crystal & theory & N-C distance in the transition state (breaking bond) [Å] & magnitude of the transition state's imaginary frequency (rigid slab) [cm-1] & net Bader charge on the adsorbate in the transition state [e] & zero-point correction to the forward barrier [eV] \\
\hline
dissociation step *CH$_{3}$NCH(O)O → *CH$_{3}$N + *HCOO on the (111) facet of Cu & rev-vdW-DF2 & 1.92 & 430 & -1.40 & -0.05 \\